Computed values

## Hf2ZrTiS2Se6 in Cm, biaxially strained by +1.5% in the (100) plane, cell otherwise fixed
r2SCAN+D3(BJ) results
average nearest-neighbour interatomic distance: 2.594 Å
minimum first-shell coordination distance d_min of Hf: 2.546 Å
first-shell Hf bond distance (max.): 2.673 Å

## Ba3Ti2SnO9 in P4/mmm, biaxially strained by +2.4% in the (100) plane, cell otherwise fixed
GGA-PBE results
average nearest-neighbour interatomic distance: 2.209 Å
minimum first-shell coordination distance d_min of Ba: 2.873 Å
first-shell Ba bond distance (max.): 3.025 Å

## Nb3Ga in Pm-3n, in the V3Ga lattice
GGA-PBEsol results
average nearest-neighbour interatomic distance: 2.440 Å
average of the 14 shortest interatomic distances from the Nb site: 2.755 Å

## HfZr2CN2 in P3m1, uniaxial ε_[0001] = +2.4%, ε_⊥ = 0
GGA-PBEsol results
average nearest-neighbour interatomic distance: 2.291 Å
minimum first-shell coordination distance d_min of C: 2.275 Å
first-shell C bond distance (max.): 2.320 Å